PET-OMat-S (machine-learned potential) gives BaSrFe2O6 (P4/mmm) a modulus of rigidity (Hill average) of 79.20 GPa, an isotropic Young's modulus in the Voigt–Reuss–Hill (VRH) scheme of 194.9 GPa, an elastic stiffness constant C11 of 211.7 GPa, an elastic stiffness constant C12 of 76.07 GPa, an elastic stiffness constant C13 of 74.41 GPa and an elastic stiffness constant C33 of 213.3 GPa.
PET-OMat-S (machine-learned potential) predicts that Sn2MoO6 (P42/mnm, No. 136) has a modulus of rigidity (Hill average) of 70.92 GPa, an isotropic Young's modulus in the Voigt–Reuss–Hill (VRH) scheme of 188.8 GPa, an elastic stiffness constant C11 of 226.7 GPa, an elastic stiffness constant C12 of 158.4 GPa, an elastic stiffness constant C13 of 138.4 GPa and an elastic stiffness constant C33 of 382.0 GPa.
MACE-MPA-0 (machine-learned potential) gives BiInO2 (C2/c, No. 15) a modulus of rigidity (Hill average) of 35.13 GPa, an isotropic Young's modulus in the Voigt–Reuss–Hill (VRH) scheme of 94.58 GPa, a polycrystalline Poisson's ratio ν (Hill average) of 0.346, a longitudinal wave speed cL in a polycrystal of 4.152 km/s, a polycrystalline shear wave velocity of 2.014 km/s and a Debye temperature from elastic constants of 261.8 K.
MACE-MPA-0 (machine-learned potential) gives Pt4CoRuCu8 (P2/m) a modulus of rigidity (Hill average) of 69.62 GPa, an isotropic Young's modulus in the Voigt–Reuss–Hill (VRH) scheme of 185.3 GPa, a polycrystalline Poisson's ratio ν (Hill average) of 0.331, a longitudinal wave speed cL in a polycrystal of 4.627 km/s, a polycrystalline shear wave velocity of 2.325 km/s and a Debye temperature from elastic constants of 327.3 K.
DFT-LDA gives Ca2TeF2 (P-3m1) a modulus of rigidity (Hill average) of 33.31 GPa, an isotropic Young's modulus in the Voigt–Reuss–Hill (VRH) scheme of 84.45 GPa, an elastic stiffness constant C11 of 88.02 GPa, an elastic stiffness constant C12 of 34.15 GPa and an elastic stiffness constant C13 of 46.25 GPa.
SevenNet-l3i5+D3(BJ) (machine-learned potential) predicts that carbonyl sulfide (R3m, No. 160) has a modulus of rigidity (Hill average) of 3.67 GPa, an isotropic Young's modulus in the Voigt–Reuss–Hill (VRH) scheme of 7.87 GPa, an elastic stiffness constant C11 of 7.09 GPa, an elastic stiffness constant C12 of 0.66 GPa, an elastic stiffness constant C13 of -2.62 GPa and an elastic stiffness constant C33 of 26.15 GPa.
MACE-MPA-0 (machine-learned potential) predicts that Sc2NiCu2 (I4/mmm) has a modulus of rigidity (Hill average) of 41.12 GPa, an isotropic Young's modulus in the Voigt–Reuss–Hill (VRH) scheme of 108.5 GPa, an elastic stiffness constant C11 of 149.6 GPa, an elastic stiffness constant C12 of 87.70 GPa, an elastic stiffness constant C13 of 75.44 GPa and an elastic stiffness constant C33 of 129.3 GPa.
GGA-PBEsol predicts that PbAl2MnO6 (R3, No. 146) (remark: not the ground state) has a modulus of rigidity (Hill average) of 83.30 GPa, an isotropic Young's modulus in the Voigt–Reuss–Hill (VRH) scheme of 216.0 GPa, an elastic stiffness constant C11 of 333.7 GPa, an elastic stiffness constant C12 of 131.7 GPa, an elastic stiffness constant C13 of 96.97 GPa and an elastic stiffness constant C33 of 282.9 GPa.
PET-OMat-S (machine-learned potential) gives Pt2Cu3Ti5 (P3m1, No. 156) a modulus of rigidity (Hill average) of 30.09 GPa, an isotropic Young's modulus in the Voigt–Reuss–Hill (VRH) scheme of 83.73 GPa, an elastic stiffness constant C11 of 150.6 GPa, an elastic stiffness constant C12 of 115.0 GPa, an elastic stiffness constant C13 of 100.8 GPa and an elastic stiffness constant C33 of 237.7 GPa.
PET-OMat-S (machine-learned potential) predicts that Y2Mn2Ga2B (C2/m) has a modulus of rigidity (Hill average) of 41.81 GPa, an isotropic Young's modulus in the Voigt–Reuss–Hill (VRH) scheme of 107.8 GPa, a polycrystalline Poisson's ratio ν (Hill average) of 0.290, a longitudinal wave speed cL in a polycrystal of 4.858 km/s, a polycrystalline shear wave velocity of 2.643 km/s and a Debye temperature from elastic constants of 339.0 K.
PET-OMat-S (machine-learned potential) gives ZrTi4SiN2 (P-6m2, No. 187) a modulus of rigidity (Hill average) of 36.98 GPa, an isotropic Young's modulus in the Voigt–Reuss–Hill (VRH) scheme of 102.2 GPa, an elastic stiffness constant C11 of 196.2 GPa, an elastic stiffness constant C12 of 154.9 GPa, an elastic stiffness constant C13 of 86.97 GPa and an elastic stiffness constant C33 of 252.2 GPa.
MACE-MPA-0 (machine-learned potential) gives Ga6Zn6Fe (C2/m, No. 12) (remark: doubtful: it relaxed to a cell whose proportions differ from the given one's by over 8%) a modulus of rigidity (Hill average) of 21.63 GPa, an isotropic Young's modulus in the Voigt–Reuss–Hill (VRH) scheme of 58.34 GPa, a polycrystalline Poisson's ratio ν (Hill average) of 0.349, a longitudinal wave speed cL in a polycrystal of 3.658 km/s, a polycrystalline shear wave velocity of 1.763 km/s and a Debye temperature from elastic constants of 234.6 K.
r²SCAN predicts that SnTi2 (P63/mmc, No. 194) has a modulus of rigidity (Hill average) of 67.11 GPa, an isotropic Young's modulus in the Voigt–Reuss–Hill (VRH) scheme of 170.3 GPa, an elastic stiffness constant C11 of 225.6 GPa, an elastic stiffness constant C12 of 105.1 GPa, an elastic stiffness constant C13 of 45.47 GPa and an elastic stiffness constant C33 of 263.9 GPa.
GGA-PBEsol gives Pb3S2Se (C2/c, No. 15) a modulus of rigidity (Hill average) of 31.63 GPa, an isotropic Young's modulus in the Voigt–Reuss–Hill (VRH) scheme of 80.19 GPa, a polycrystalline Poisson's ratio ν (Hill average) of 0.268, a longitudinal wave speed cL in a polycrystal of 3.541 km/s and a polycrystalline shear wave velocity of 1.995 km/s.
CHGNet 0.3.0 (machine-learned potential) gives AgZnNbO4 (I-4) a modulus of rigidity (Hill average) of 4.13 GPa, an isotropic Young's modulus in the Voigt–Reuss–Hill (VRH) scheme of 11.97 GPa, an elastic stiffness constant C11 of 43.45 GPa, an elastic stiffness constant C12 of 34.41 GPa, an elastic stiffness constant C13 of 43.86 GPa and an elastic stiffness constant C33 of 59.30 GPa.
HSE gives TlCrF6 (R-3) a modulus of rigidity (Hill average) of 23.78 GPa, an isotropic Young's modulus in the Voigt–Reuss–Hill (VRH) scheme of 52.59 GPa, an elastic stiffness constant C11 of 47.17 GPa, an elastic stiffness constant C12 of -9.51 GPa, an elastic stiffness constant C13 of 21.93 GPa and an elastic stiffness constant C33 of 69.33 GPa.
SevenNet-l3i5 (machine-learned potential) gives CrKRb2I6 (P-3m1, No. 164) a modulus of rigidity (Hill average) of 2.54 GPa, an isotropic Young's modulus in the Voigt–Reuss–Hill (VRH) scheme of 6.57 GPa, an elastic stiffness constant C11 of 11.51 GPa, an elastic stiffness constant C12 of 3.90 GPa, an elastic stiffness constant C13 of 1.43 GPa and an elastic stiffness constant C33 of 11.10 GPa.
SevenNet-l3i5 (machine-learned potential) gives Ni5Co (Cmmm, No. 65) a modulus of rigidity (Hill average) of 97.42 GPa, an isotropic Young's modulus in the Voigt–Reuss–Hill (VRH) scheme of 256.2 GPa, a polycrystalline Poisson's ratio ν (Hill average) of 0.315, a longitudinal wave speed cL in a polycrystal of 6.320 km/s, a polycrystalline shear wave velocity of 3.286 km/s and a Debye temperature from elastic constants of 495.2 K.
MACE-MPA-0 (machine-learned potential) predicts that Al2InNi4Y (R-3m, No. 166) has a modulus of rigidity (Hill average) of 36.68 GPa, an isotropic Young's modulus in the Voigt–Reuss–Hill (VRH) scheme of 95.99 GPa, an elastic stiffness constant C11 of 170.7 GPa, an elastic stiffness constant C12 of 71.41 GPa, an elastic stiffness constant C13 of 54.05 GPa and an elastic stiffness constant C33 of 93.24 GPa.
PET-OMat-S (machine-learned potential) predicts that Ni4PdSr (P-6m2, No. 187) has a modulus of rigidity (Hill average) of 51.51 GPa, an isotropic Young's modulus in the Voigt–Reuss–Hill (VRH) scheme of 133.5 GPa, an elastic stiffness constant C11 of 157.6 GPa, an elastic stiffness constant C12 of 68.97 GPa, an elastic stiffness constant C13 of 80.98 GPa and an elastic stiffness constant C33 of 216.8 GPa.
r²SCAN gives Hg3Mg3Se5Te (P3m1, No. 156) a modulus of rigidity (Hill average) of 14.66 GPa, an isotropic Young's modulus in the Voigt–Reuss–Hill (VRH) scheme of 39.85 GPa, an elastic stiffness constant C11 of 72.36 GPa, an elastic stiffness constant C12 of 38.55 GPa, an elastic stiffness constant C13 of 32.32 GPa and an elastic stiffness constant C33 of 74.84 GPa.
PET-MAD-S 1.6 (machine-learned potential) gives GaAg2SbSe4 (Cmme, No. 67) a modulus of rigidity (Hill average) of 20.95 GPa, an isotropic Young's modulus in the Voigt–Reuss–Hill (VRH) scheme of 56.57 GPa, a polycrystalline Poisson's ratio ν (Hill average) of 0.350, a longitudinal wave speed cL in a polycrystal of 3.676 km/s, a polycrystalline shear wave velocity of 1.764 km/s and a Debye temperature from elastic constants of 209.8 K.
MACE-MPA-0 (machine-learned potential) predicts that SrGaTaO5 (C2/c) has a modulus of rigidity (Hill average) of 51.88 GPa, an isotropic Young's modulus in the Voigt–Reuss–Hill (VRH) scheme of 133.9 GPa, a polycrystalline Poisson's ratio ν (Hill average) of 0.290, a longitudinal wave speed cL in a polycrystal of 5.353 km/s, a polycrystalline shear wave velocity of 2.911 km/s and a Debye temperature from elastic constants of 399.4 K.
MACE-MPA-0 (machine-learned potential) predicts that BiOsCa2O6 (R-3, No. 148) has a modulus of rigidity (Hill average) of 46.58 GPa, an isotropic Young's modulus in the Voigt–Reuss–Hill (VRH) scheme of 123.4 GPa, an elastic stiffness constant C11 of 206.2 GPa, an elastic stiffness constant C12 of 103.9 GPa, an elastic stiffness constant C13 of 79.37 GPa and an elastic stiffness constant C33 of 145.1 GPa.
PET-MAD-S 1.6 (machine-learned potential) gives Be2HgCdMg4Se8 (Pm, No. 6) a modulus of rigidity (Hill average) of 19.01 GPa, an isotropic Young's modulus in the Voigt–Reuss–Hill (VRH) scheme of 50.62 GPa, a polycrystalline Poisson's ratio ν (Hill average) of 0.331, a longitudinal wave speed cL in a polycrystal of 4.113 km/s, a polycrystalline shear wave velocity of 2.066 km/s and a Debye temperature from elastic constants of 236.9 K.
PET-OMat-S (machine-learned potential) predicts that Pd2Nb2GeSi (Pmc21, No. 26) has a modulus of rigidity (Hill average) of 75.44 GPa, an isotropic Young's modulus in the Voigt–Reuss–Hill (VRH) scheme of 198.8 GPa, a polycrystalline Poisson's ratio ν (Hill average) of 0.318, a longitudinal wave speed cL in a polycrystal of 5.669 km/s, a polycrystalline shear wave velocity of 2.931 km/s and a Debye temperature from elastic constants of 389.8 K.
MACE-MPA-0 (machine-learned potential) predicts that Ca2ZnO3 (Immm) has a modulus of rigidity (Hill average) of 41.32 GPa, an isotropic Young's modulus in the Voigt–Reuss–Hill (VRH) scheme of 110.9 GPa, a polycrystalline Poisson's ratio ν (Hill average) of 0.342, a longitudinal wave speed cL in a polycrystal of 6.405 km/s, a polycrystalline shear wave velocity of 3.137 km/s and a Debye temperature from elastic constants of 448.9 K.
MACE-MPA-0 (machine-learned potential) gives SnCa3Se4 (P4/mmm, No. 123) a modulus of rigidity (Hill average) of 27.21 GPa, an isotropic Young's modulus in the Voigt–Reuss–Hill (VRH) scheme of 68.36 GPa, an elastic stiffness constant C11 of 85.62 GPa, an elastic stiffness constant C12 of 37.30 GPa, an elastic stiffness constant C13 of 19.56 GPa and an elastic stiffness constant C33 of 96.27 GPa.
PET-OMat-S (machine-learned potential) predicts that Fe2MnScC (P4/mmm, No. 123) has a modulus of rigidity (Hill average) of 72.77 GPa, an isotropic Young's modulus in the Voigt–Reuss–Hill (VRH) scheme of 191.5 GPa, an elastic stiffness constant C11 of 297.9 GPa, an elastic stiffness constant C12 of 116.0 GPa, an elastic stiffness constant C13 of 102.6 GPa and an elastic stiffness constant C33 of 322.9 GPa.
Stillinger-Weber (force field) predicts that ZnCd5S2Te4 (P3m1, No. 156) has a modulus of rigidity (Hill average) of 24.31 GPa, an isotropic Young's modulus in the Voigt–Reuss–Hill (VRH) scheme of 62.62 GPa, an elastic stiffness constant C11 of 81.49 GPa, an elastic stiffness constant C12 of 32.15 GPa, an elastic stiffness constant C13 of 31.27 GPa and an elastic stiffness constant C33 of 91.16 GPa.
EAM (force field) predicts that Pd5Pt3 (I-4m2, No. 119) has a modulus of rigidity (Hill average) of 62.52 GPa, an isotropic Young's modulus in the Voigt–Reuss–Hill (VRH) scheme of 173.3 GPa, an elastic stiffness constant C11 of 306.6 GPa, an elastic stiffness constant C12 of 226.6 GPa, an elastic stiffness constant C13 of 226.8 GPa and an elastic stiffness constant C33 of 305.7 GPa.
PET-OMat-S (machine-learned potential) predicts that CoCsBr3 (Pm-3m, No. 221) (remark: not the ground state) has a modulus of rigidity (Hill average) of 12.12 GPa, an isotropic Young's modulus in the Voigt–Reuss–Hill (VRH) scheme of 31.69 GPa, a highest Γ-point phonon frequency of the simulation cell of 157.2 cm⁻¹ and a polycrystalline Poisson's ratio ν (Hill average) of 0.307.